Calculated properties

[r²SCAN] Zn3Y (#63): D(EF) = 0.43 per eV per atom
[r²SCAN] IrTl2Li2O6 (#12): D(EF) = 0.24 per eV per atom
[r²SCAN] Rb2NaMgF6 (Fm-3m): D(EF) = 0.97 per eV per atom
[r²SCAN] Ni8Si (#139): D(EF) = 0.82 per eV per atom
[r²SCAN] Pd2Sc2Ca (#127): D(EF) = 0.76 per eV per atom
[r²SCAN] Pd4TiZr2As4 (#6): D(EF) = 0.12 per eV per atom
[r²SCAN] Ni3ZrSi2 (#191): D(EF) = 0.34 per eV per atom
[r²SCAN] NiLa2Ge2 (#12): D(EF) = 0.69 per eV per atom